{"formula": "ZrNi3Ge2Si2", "sg": "Pm", "xc": "r²SCAN", "minimum first-shell distance around Ni [Å]": 2.221}